DFT results

Formula; Symmetry; System; Functional; Result
orthorhombic C14H8ClNO2; P212121; at p = 4.5 GPa; r2SCAN+D3(BJ); "d_max from Cl to its first coordination shell 1.722 Å; relative volume change -17.38 %"
orthorhombic chlorine (Cl); Pbca; -; HSE06+D3; d_max from Cl to its first coordination shell 1.970 Å
triclinic C18H16Cl2N4Pd; P-1; -; HSE06+D3; d_max from Cl to its first coordination shell 2.300 Å
GeCl2Br2; C2/c; at 6 GPa; HSE06+D3; "d_max from Cl to its first coordination shell 2.106 Å; relative volume change -32.84 %"